Relaxed structures from a DFT study of a Si vacancy near the interface of Al2O3 on Si(001)

They can include metastable forms and reference structures, such as a clean host or a free molecule. Learned potentials proposed many of the starting structures, and made any amorphous part.

A periodic cell (Al54H4O93Si103, charge -4), relaxed in r2SCAN:
254
Lattice="10.8885 0 0 0 10.8885 0 0.0498 0.3116 31.9149" pbc="T T T"
O 1.385 4.245 0.061
O 3.996 7.106 0.117
Si 5.951 10.479 0.535
Si 8.31 2.618 0.605
Si 0.186 5.322 0.572
Si 5.079 5.945 0.56
Si 3.013 8.27 0.747
Si 10.641 0.502 0.799
Si 7.71 8.869 0.756
Si 2.428 3.192 0.859
Si 6.811 1.361 1.89
Si 9.524 4.207 1.923
Si 1.327 7.018 1.85
Si 6.769 7.023 1.861
Si 4.062 4.37 2.002
Si 4.241 9.728 2.038
Si 9.402 9.86 2.081
Si 1.231 1.646 2.204
Si 5.495 2.888 3.171
Si 8.149 5.623 3.18
Si 10.877 8.393 3.242
Si 2.757 0.199 3.306
Si 2.678 5.694 3.338
Si 5.506 8.311 3.395
Si 8.175 0.422 3.587
Si 10.597 2.902 3.603
Si 7.038 4.047 4.546
Si 4.156 1.552 4.627
Si 1.347 4.266 4.65
Si 9.544 6.96 4.592
Si 4.125 6.944 4.698
Si 6.878 9.687 4.698
Si 1.317 9.771 4.664
Si 8.83 2.271 5.364
Si 5.59 5.477 5.913
Si 5.506 0.161 6.022
Si 10.75 0.345 5.983
Si 2.752 2.88 5.98
Si 0.022 5.608 6.018
Si 8.248 8.314 6.024
Si 2.738 8.352 6.004
Si 7.085 1.504 7.163
Si 9.569 4.025 7.155
Si 4.197 4.189 7.308
Si 6.891 6.876 7.321
Si 1.421 1.462 7.352
Si 1.432 6.943 7.359
Si 4.143 9.662 7.359
Si 9.662 9.666 7.355
Si 5.628 2.814 8.584
Si 8.286 5.464 8.6
Si 2.798 0.122 8.722
Si 8.258 0.112 8.683
Si 0.074 2.862 8.679
Si 2.834 5.554 8.676
Si 0.094 8.296 8.721
Si 5.528 8.263 8.683
Si 4.224 1.493 9.987
Si 1.451 4.203 10.036
Si 6.904 4.188 10.02
Si 9.596 6.902 10.002
Si 6.912 9.628 10.04
Si 9.61 1.483 10.072
Si 4.173 6.911 10.069
Si 1.43 9.656 10.105
Si 5.573 0.146 11.359
Si 2.811 2.812 11.351
Si 8.215 2.828 11.428
Si 0.088 5.589 11.364
Si 5.588 5.569 11.412
Si 2.794 8.263 11.424
Si 8.26 8.256 11.408
Si 0.064 0.124 11.473
Si 4.205 4.145 12.68
Si 9.581 4.263 12.704
Si 4.222 9.659 12.67
Si 1.455 1.499 12.806
Si 6.874 1.456 12.847
Si 1.411 6.906 12.795
Si 6.948 6.923 12.845
Si 9.555 9.642 12.839
Si 10.902 2.916 14.033
Si 2.859 5.486 13.984
Si 2.892 10.969 14.041
Si 5.569 8.385 14.08
Si 5.489 2.823 14.162
Si 8.312 5.553 14.214
Si 0.024 8.255 14.16
Si 8.192 11.023 14.283
Si 4.184 6.943 15.25
Si 1.48 4.169 15.358
Si 1.484 9.645 15.359
Si 9.539 1.66 15.525
Si 6.872 4.171 15.519
Si 4.122 1.447 15.551
Si 9.617 6.932 15.688
Si 6.79 9.663 15.706
Si 0.514 0.59 16.386
Si 2.175 2.259 16.515
Si 5.731 5.882 16.615
Si 2.7 8.103 16.59
Si 0.55 5.805 16.713
Si 5.621 0.412 17.04
Si 7.98 2.711 17.009
Si 7.972 8.073 17.022
O 1.612 6.994 17.223
O 6.855 6.876 17.373
O 6.987 1.371 17.528
H 4.927 5.321 17.723
H 0.172 0.28 17.82
O 3.594 8.716 17.79
O 2.211 2.377 18.209
O 0.42 5.049 18.19
O 8.497 8.732 18.42
O 8.285 3.321 18.472
O 5.224 0.364 18.729
Al 1.613 0.852 19.185
Al 1.089 3.624 19.17
O 1.52 10.022 19.323
Al 7.014 0.894 19.371
Al 3.702 8.294 19.444
O 8.78 0.608 19.607
O 2.52 4.688 19.559
O 5.405 7.63 19.623
O 0.358 2.058 19.668
Al 1.161 6.054 19.679
O 5.451 4.69 19.834
O 7.929 5.613 19.855
Al 8.643 9.643 19.924
Al 6.268 6.174 19.975
O 2.246 7.475 20.032
Al 7.62 3.775 20.101
O 10.691 7.209 20.086
O 6.583 2.288 20.323
Al 4.433 0.225 20.374
Al 0.856 8.774 20.358
O 6.915 10.186 20.37
O 2.884 1.062 20.468
Al 3.913 4.429 20.541
Al 9.842 1.615 20.597
O 0.315 4.679 20.562
Al 9.119 6.644 20.68
O 4.271 9.422 20.703
O 10.162 9.62 20.818
Al 6.004 8.733 20.963
O 8.074 8.105 21.093
O 9.07 3.145 21.152
O 4.126 3.043 21.619
O 6.117 6.597 21.771
O 5.199 0.742 21.92
O 10.597 0.942 22.041
Al 2.812 1.889 22.025
Al 5.845 2.503 22.049
O 3.411 5.493 21.987
O 6.927 4.051 22.062
Al 10.427 4.442 22.103
O 1.367 9.21 22.13
O 9.086 5.705 22.221
O 1.525 3.098 22.376
Al 10.638 10.045 22.514
Al 4.655 6.467 22.727
O 6.192 9.133 22.743
O 7.357 1.668 22.913
Al 2.17 4.64 22.944
Al 8.207 8.441 22.882
Al 6.651 10.931 22.879
Al 8.321 3.12 22.955
O 0.716 5.599 23.056
Al 7.218 5.578 23.076
O 9.99 8.304 23.194
O 2.178 0.89 23.328
O 3.969 7.955 23.266
O 8.334 10.214 23.251
O 10.067 3.186 23.43
Al 2.415 8.761 23.419
Al 0.434 1.837 23.483
Al 10.896 6.982 23.945
O 5.284 2.739 23.973
O 5.476 5.579 23.983
O 7.646 7.15 23.955
O 10.74 10.82 24.249
O 7.951 4.354 24.305
Al 4.971 9.18 24.269
O 2.98 4.133 24.41
O 5.712 10.835 24.49
O 1.451 7.839 24.587
Al 4.735 4.215 24.698
O 3.182 9.751 24.74
Al 9.117 10.497 24.834
Al 2.125 0.461 25.091
Al 5.064 1.432 25.093
O 1.035 2.079 25.278
O 10.236 6.163 25.363
Al 8.861 5.059 25.598
Al 7.386 7.681 25.64
O 5.697 8.29 25.641
O 3.434 1.587 25.71
O 8.526 9.06 25.695
Al 2.3 3.189 25.854
O 8.52 0.626 26.175
Al 1.99 8.463 26.204
O 7.706 6.101 26.443
O 4.464 4.351 26.48
O 1.831 4.948 26.51
O 1.424 10.248 26.461
O 5.86 2.033 26.572
O 9.858 4.222 26.822
O 3.455 7.449 26.764
Al 0.27 5.76 26.922
Al 3.364 5.713 27.066
Al 7.342 1.394 27.193
O 0.786 7.543 27.188
Al 5.171 8.122 27.415
Al 8.198 9.771 27.358
Al 4.699 2.877 27.687
O 7.234 8.296 27.675
O 2.702 2.924 27.752
Al 0.398 10.87 27.795
O 9.906 9.738 27.931
Al 9.667 2.991 28.033
O 7.947 2.671 28.193
Al 7.601 6.596 28.172
O 7.031 10.903 28.217
O 5.635 6.553 28.256
O 4.674 9.456 28.348
O 10.588 1.524 28.372
O 9.427 6.894 28.516
Al 10.615 8.157 28.482
O 0.511 5.247 28.679
O 4.402 1.373 28.775
O 3.296 5.301 28.849
Al 1.888 4.216 28.949
Al 2.673 1.57 28.983
O 5.578 3.802 28.953
O 1.778 10.968 28.977
Al 5.428 10.767 29.146
O 7.946 5.24 29.291
Al 4.981 5.428 29.435
Al 7.257 3.658 29.558
Al 9.803 5.43 29.645
O 9.905 3.547 29.701
O 1.619 2.714 29.918
O 0.511 8.671 29.87
Al 10.818 2.111 30.288
Al 1.361 9.993 30.45
O 5.669 10.925 30.849
O 5.507 5.596 31.037
O 0.403 0.484 31.133
O 7.52 3.181 31.162
O 10.3 6.058 31.164
H 8.263 8.857 31.29
O 2.632 9.596 31.474
H 3.206 2.711 31.731
O 9.747 2.026 31.902

A periodic cell (Al54H4O93Si103, charge -4), relaxed in r2SCAN:
254
Lattice="10.8885 0 0 0 10.8885 0 0.0498 0.3116 31.9149" pbc="T T T"
O 4.104 7.037 0.1
Si 6.088 10.401 0.543
Si 8.416 2.528 0.63
Si 0.284 5.207 0.588
Si 5.174 5.871 0.569
Si 10.743 0.384 0.738
Si 2.62 3.161 0.698
Si 3.104 8.203 0.705
Si 7.787 8.712 0.657
Si 1.43 6.919 1.806
Si 6.875 6.912 1.872
Si 9.522 9.649 1.919
Si 7.023 1.243 1.988
Si 1.488 1.539 1.97
Si 9.68 4.015 2.022
Si 4.175 4.29 2.01
Si 4.358 9.649 1.989
Si 2.874 0.115 3.224
Si 5.604 2.788 3.198
Si 8.284 5.518 3.207
Si 0.101 8.3 3.174
Si 2.754 5.63 3.316
Si 5.588 8.248 3.373
Si 0.056 2.598 3.55
Si 8.479 0.138 3.554
Si 1.258 9.865 4.537
Si 4.166 1.526 4.607
Si 6.994 4.101 4.617
Si 1.405 4.223 4.626
Si 9.591 6.967 4.576
Si 4.114 6.979 4.674
Si 6.93 9.648 4.675
Si 10.33 0.819 5.357
Si 5.538 5.544 5.943
Si 2.682 8.434 5.917
Si 5.526 0.166 5.983
Si 8.441 2.677 6.003
Si 2.775 2.886 5.98
Si 0.039 5.605 5.972
Si 8.263 8.315 6.025
Si 1.202 1.535 7.134
Si 9.602 9.918 7.128
Si 4.125 4.265 7.316
Si 1.377 7.04 7.307
Si 6.838 6.963 7.327
Si 4.07 9.735 7.311
Si 6.861 1.569 7.36
Si 9.537 4.268 7.351
Si 2.631 0.227 8.582
Si 10.888 8.488 8.572
Si 8.22 0.166 8.674
Si 0.045 2.917 8.675
Si 5.458 2.924 8.69
Si 8.196 5.645 8.708
Si 2.757 5.654 8.657
Si 5.453 8.356 8.663
Si 4.047 1.543 9.973
Si 1.395 4.287 10.027
Si 9.559 7.097 9.981
Si 1.367 9.735 10.034
Si 6.85 9.702 10.029
Si 9.564 1.549 10.064
Si 6.84 4.266 10.06
Si 4.125 6.98 10.054
Si 5.483 0.224 11.318
Si 0.028 5.705 11.322
Si 2.729 2.891 11.37
Si 8.17 2.893 11.425
Si 5.529 5.651 11.43
Si 2.734 8.344 11.375
Si 8.201 8.367 11.424
Si 0.026 0.19 11.453
Si 4.163 9.726 12.643
Si 4.149 4.217 12.685
Si 9.525 4.359 12.674
Si 6.802 1.526 12.818
Si 1.392 1.57 12.811
Si 1.363 6.991 12.767
Si 9.513 9.732 12.843
Si 6.901 7.005 12.85
Si 2.846 0.144 14.024
Si 10.831 3.007 14.011
Si 2.798 5.566 13.97
Si 5.512 8.461 14.065
Si 5.437 2.891 14.156
Si 8.262 5.618 14.21
Si 10.873 8.325 14.151
Si 8.127 0.21 14.261
Si 4.144 7.003 15.236
Si 1.436 4.225 15.343
Si 1.456 9.7 15.355
Si 4.089 1.495 15.544
Si 9.49 1.724 15.498
Si 6.829 4.223 15.523
Si 9.591 6.984 15.677
Si 6.753 9.718 15.692
Si 0.47 0.646 16.359
Si 2.14 2.309 16.497
Si 5.691 5.943 16.61
Si 2.671 8.154 16.591
Si 0.521 5.85 16.715
Si 5.598 0.458 17.033
Si 7.954 2.756 17.01
Si 7.948 8.126 17.003
O 1.579 7.045 17.208
O 6.825 6.937 17.346
O 6.966 1.412 17.522
H 4.886 5.402 17.73
H 0.136 0.348 17.798
O 3.576 8.737 17.8
O 2.171 2.405 18.193
O 0.416 5.084 18.19
O 8.478 8.77 18.405
O 8.284 3.343 18.475
O 5.218 0.383 18.726
Al 1.595 0.871 19.177
Al 1.06 3.64 19.172
O 1.473 10.044 19.314
Al 7.009 0.9 19.365
Al 3.7 8.287 19.446
O 8.773 0.612 19.606
O 2.494 4.689 19.587
O 5.397 7.617 19.649
O 0.346 2.07 19.679
Al 1.144 6.063 19.696
O 5.424 4.689 19.839
O 7.917 5.607 19.868
Al 8.633 9.646 19.926
Al 6.256 6.16 20.015
O 2.233 7.485 20.028
Al 7.628 3.769 20.115
O 10.677 7.219 20.096
O 6.58 2.29 20.325
Al 4.425 0.235 20.371
Al 0.842 8.786 20.357
O 6.908 10.19 20.369
O 2.876 1.072 20.456
Al 9.838 1.604 20.608
Al 3.895 4.425 20.558
O 0.271 4.69 20.556
Al 9.116 6.629 20.695
O 4.261 9.43 20.693
O 10.145 9.62 20.831
Al 5.995 8.745 20.963
O 8.065 8.096 21.096
O 9.069 3.133 21.166
O 4.119 3.035 21.633
O 6.12 6.567 21.8
O 5.197 0.734 21.921
O 10.596 0.932 22.05
Al 2.793 1.889 22.021
O 3.407 5.484 22.009
Al 5.842 2.493 22.056
O 6.925 4.037 22.075
Al 10.431 4.424 22.116
O 1.364 9.205 22.133
O 9.083 5.691 22.238
O 1.508 3.102 22.372
Al 10.632 10.034 22.524
O 6.185 9.122 22.742
Al 4.659 6.444 22.751
O 7.36 1.651 22.911
Al 8.205 8.422 22.889
Al 6.65 10.918 22.884
Al 8.32 3.104 22.965
Al 2.173 4.625 22.969
O 0.717 5.585 23.063
Al 7.219 5.561 23.095
O 9.99 8.286 23.206
O 2.172 0.891 23.329
O 3.975 7.936 23.275
O 8.33 10.194 23.264
O 10.065 3.169 23.448
Al 2.421 8.745 23.415
Al 0.428 1.816 23.501
O 5.295 2.718 23.988
O 5.477 5.559 24.011
Al 10.897 6.962 23.958
O 7.644 7.138 23.972
O 7.952 4.333 24.318
Al 4.979 9.162 24.28
O 10.736 10.809 24.252
O 2.989 4.095 24.422
O 5.728 10.816 24.5
O 1.462 7.816 24.587
Al 4.741 4.189 24.72
O 3.2 9.748 24.716
Al 9.117 10.478 24.844
Al 2.14 0.436 25.087
Al 5.077 1.409 25.106
O 1.044 2.05 25.297
O 10.251 6.125 25.375
Al 8.874 5.026 25.608
O 3.444 1.555 25.724
Al 7.394 7.656 25.665
O 5.702 8.274 25.665
O 8.536 9.039 25.714
Al 2.313 3.158 25.879
O 8.551 0.613 26.186
Al 1.989 8.408 26.214
O 1.43 10.194 26.438
O 4.474 4.315 26.503
O 1.847 4.914 26.512
O 7.724 6.067 26.457
O 5.876 1.998 26.587
O 9.87 4.184 26.835
O 3.463 7.411 26.792
Al 0.285 5.7 26.939
Al 3.368 5.669 27.102
Al 7.358 1.355 27.205
O 0.791 7.487 27.192
Al 5.186 8.079 27.444
Al 8.224 9.721 27.384
Al 4.718 2.836 27.711
O 7.262 8.244 27.691
O 2.725 2.889 27.782
Al 0.417 10.818 27.776
Al 9.682 2.938 28.034
O 9.933 9.681 27.961
O 7.965 2.615 28.226
Al 7.625 6.541 28.194
O 7.056 10.854 28.219
O 5.656 6.505 28.278
O 10.611 1.468 28.355
O 4.713 9.399 28.412
Al 10.638 8.094 28.5
O 9.449 6.835 28.555
O 0.542 5.192 28.706
O 4.428 1.316 28.789
O 3.319 5.253 28.888
O 1.815 10.891 28.934
Al 2.697 1.504 28.975
O 5.607 3.745 28.979
Al 1.912 4.166 29.045
Al 5.472 10.727 29.178
O 7.974 5.175 29.306
Al 5.014 5.372 29.458
Al 7.283 3.599 29.606
O 9.94 3.475 29.702
Al 9.827 5.359 29.674
O 1.639 2.617 29.94
O 0.581 8.552 29.878
Al 10.838 2.014 30.258
Al 1.43 9.896 30.406
O 5.793 10.937 30.866
O 5.593 5.51 31.048
O 0.428 0.367 31.053
O 7.594 3.135 31.214
O 10.299 5.913 31.233
H 8.214 8.639 31.167
O 2.718 9.524 31.424
H 3.494 2.9 31.497
O 9.824 1.928 31.887
O 1.574 4.532 31.886

A periodic cell (Al54H4O93Si103, charge -3, net moment 1 μB), relaxed in r2SCAN:
254
Lattice="10.8885 0 0 0 10.8885 0 0.0498 0.3116 31.9149" pbc="T T T"
O 1.384 4.247 0.067
O 3.992 7.108 0.118
Si 5.946 10.479 0.533
Si 8.308 2.62 0.603
Si 0.185 5.325 0.571
Si 5.076 5.947 0.556
Si 3.009 8.273 0.742
Si 10.636 0.508 0.799
Si 7.709 8.874 0.761
Si 2.423 3.192 0.864
Si 1.323 7.024 1.845
Si 6.804 1.365 1.883
Si 9.52 4.211 1.918
Si 6.766 7.024 1.856
Si 4.059 4.372 1.997
Si 4.235 9.73 2.034
Si 9.398 9.868 2.089
Si 1.224 1.649 2.211
Si 5.491 2.889 3.165
Si 8.147 5.626 3.175
Si 10.874 8.396 3.24
Si 2.754 0.201 3.303
Si 2.675 5.699 3.329
Si 5.503 8.312 3.387
Si 8.156 0.421 3.584
Si 10.599 2.918 3.6
Si 7.043 4.039 4.535
Si 4.155 1.552 4.621
Si 1.351 4.274 4.647
Si 9.544 6.96 4.587
Si 4.126 6.944 4.688
Si 6.87 9.681 4.698
Si 1.313 9.773 4.658
Si 8.842 2.253 5.334
Si 5.594 5.473 5.902
Si 5.5 0.158 6.016
Si 10.748 0.344 5.982
Si 2.753 2.88 5.972
Si 0.023 5.612 6.013
Si 8.248 8.312 6.016
Si 2.737 8.351 5.996
Si 7.089 1.494 7.144
Si 9.58 4.019 7.14
Si 1.425 1.461 7.342
Si 4.199 4.19 7.296
Si 6.893 6.871 7.309
Si 9.66 9.662 7.348
Si 1.435 6.943 7.352
Si 4.142 9.655 7.351
Si 5.632 2.816 8.562
Si 8.287 5.454 8.584
Si 2.799 0.117 8.709
Si 8.259 0.108 8.673
Si 0.08 2.859 8.67
Si 2.838 5.553 8.666
Si 0.096 8.296 8.712
Si 5.531 8.259 8.671
Si 4.229 1.488 9.969
Si 1.457 4.2 10.023
Si 6.904 4.185 10.007
Si 9.601 6.895 9.986
Si 6.911 9.626 10.028
Si 9.612 1.481 10.059
Si 4.176 6.91 10.059
Si 1.432 9.654 10.095
Si 5.572 0.142 11.348
Si 2.825 2.812 11.341
Si 8.218 2.827 11.415
Si 0.092 5.583 11.353
Si 5.591 5.567 11.404
Si 2.799 8.265 11.415
Si 8.262 8.256 11.396
Si 0.066 0.123 11.464
Si 4.21 4.147 12.675
Si 9.58 4.262 12.692
Si 4.224 9.661 12.663
Si 1.461 1.5 12.789
Si 6.874 1.455 12.828
Si 1.414 6.907 12.78
Si 6.949 6.927 12.833
Si 9.557 9.642 12.827
Si 10.895 2.917 14.028
Si 2.861 5.489 13.984
Si 2.894 10.969 14.039
Si 5.571 8.387 14.076
Si 5.491 2.827 14.154
Si 8.315 5.549 14.208
Si 0.025 8.255 14.153
Si 8.192 11.014 14.267
Si 4.186 6.945 15.246
Si 1.477 4.171 15.351
Si 1.481 9.648 15.353
Si 4.124 1.452 15.547
Si 9.539 1.649 15.514
Si 6.87 4.173 15.518
Si 9.622 6.93 15.679
Si 6.794 9.661 15.703
Si 0.512 0.59 16.386
Si 2.181 2.266 16.529
Si 5.728 5.882 16.62
Si 2.703 8.108 16.591
Si 0.548 5.799 16.722
Si 7.984 2.713 17.018
Si 7.985 8.079 17.02
Si 5.617 0.414 17.054
O 1.612 6.994 17.193
O 6.864 6.883 17.339
O 6.988 1.371 17.518
H 4.931 5.327 17.734
H 0.187 0.298 17.824
O 3.598 8.714 17.79
O 2.201 2.369 18.215
O 0.429 5.045 18.193
O 8.512 8.734 18.412
O 8.291 3.328 18.473
O 5.213 0.373 18.725
Al 1.611 0.853 19.218
Al 1.081 3.623 19.195
O 1.516 10.023 19.314
Al 7.019 0.893 19.379
Al 3.713 8.284 19.446
O 8.783 0.609 19.606
O 2.514 4.68 19.574
O 5.416 7.623 19.618
O 0.353 2.056 19.675
Al 1.16 6.051 19.703
O 5.438 4.691 19.836
O 7.925 5.613 19.859
Al 8.645 9.64 19.925
Al 6.263 6.166 20.005
O 2.247 7.474 20.021
Al 7.627 3.774 20.115
O 10.691 7.208 20.091
O 6.584 2.29 20.32
O 6.912 10.177 20.341
Al 4.435 0.223 20.385
Al 0.857 8.776 20.361
O 2.886 1.061 20.482
Al 9.838 1.61 20.61
Al 3.909 4.429 20.559
O 0.301 4.678 20.566
Al 9.119 6.64 20.69
O 4.275 9.417 20.697
O 10.164 9.622 20.816
Al 6.011 8.73 20.964
O 8.073 8.106 21.093
O 9.07 3.141 21.157
O 4.128 3.04 21.627
O 6.111 6.601 21.783
O 5.211 0.738 21.919
O 10.603 0.938 22.044
Al 2.809 1.895 22.039
O 3.408 5.495 21.997
Al 5.847 2.503 22.056
O 6.927 4.052 22.063
Al 10.43 4.44 22.118
O 1.369 9.21 22.128
O 9.084 5.7 22.227
O 1.522 3.106 22.377
Al 10.637 10.042 22.519
Al 4.652 6.468 22.742
O 6.197 9.138 22.741
O 7.36 1.669 22.914
Al 8.204 8.443 22.888
Al 6.654 10.933 22.896
Al 8.322 3.121 22.965
Al 2.169 4.642 22.959
O 0.715 5.603 23.06
Al 7.216 5.577 23.09
O 9.99 8.304 23.191
O 2.177 0.893 23.336
O 3.969 7.961 23.268
O 8.337 10.216 23.254
O 10.067 3.181 23.437
Al 2.414 8.766 23.425
Al 0.43 1.828 23.497
O 5.285 2.736 23.976
O 5.476 5.575 23.99
Al 10.895 6.985 23.953
O 7.645 7.151 23.959
O 7.951 4.354 24.31
Al 4.97 9.182 24.275
O 10.739 10.822 24.251
O 2.981 4.129 24.417
O 5.714 10.836 24.497
O 1.449 7.844 24.592
Al 4.736 4.211 24.708
O 3.185 9.758 24.74
Al 9.118 10.498 24.84
Al 2.13 0.462 25.101
Al 5.065 1.432 25.102
O 1.034 2.076 25.287
O 10.236 6.164 25.368
Al 8.861 5.06 25.605
Al 7.386 7.683 25.647
O 5.695 8.29 25.642
O 3.435 1.589 25.717
O 8.527 9.061 25.697
Al 2.298 3.189 25.864
O 8.522 0.628 26.179
Al 1.987 8.462 26.213
O 7.704 6.1 26.447
O 4.462 4.35 26.486
O 1.829 4.949 26.514
O 1.425 10.248 26.465
O 5.861 2.034 26.577
O 9.858 4.223 26.827
O 3.453 7.45 26.766
Al 0.268 5.761 26.928
Al 3.362 5.714 27.07
Al 7.343 1.394 27.198
O 0.784 7.543 27.197
Al 5.169 8.122 27.417
Al 8.198 9.77 27.362
Al 4.698 2.876 27.692
O 7.234 8.295 27.675
O 2.698 2.923 27.756
Al 0.395 10.872 27.795
O 9.906 9.738 27.936
Al 9.665 2.992 28.038
O 7.946 2.671 28.198
Al 7.599 6.596 28.175
O 7.03 10.902 28.22
O 5.634 6.554 28.258
O 10.586 1.525 28.379
O 4.672 9.456 28.352
O 9.425 6.894 28.52
Al 10.613 8.158 28.49
O 0.51 5.246 28.685
O 4.4 1.373 28.779
O 3.294 5.302 28.853
Al 2.672 1.569 28.986
O 5.576 3.801 28.958
Al 1.887 4.216 28.951
O 1.772 10.968 28.98
Al 5.427 10.768 29.146
O 7.944 5.241 29.296
Al 4.98 5.428 29.435
Al 7.254 3.659 29.559
Al 9.8 5.43 29.646
O 9.902 3.548 29.707
O 1.62 2.714 29.925
O 0.502 8.669 29.884
Al 10.818 2.11 30.283
Al 1.357 9.992 30.45
O 5.669 10.926 30.851
O 5.506 5.597 31.037
O 0.401 0.485 31.141
O 7.514 3.185 31.166
O 10.292 6.058 31.169
H 8.28 8.87 31.302
O 2.631 9.603 31.475
H 3.194 2.695 31.747
O 9.743 2.029 31.906
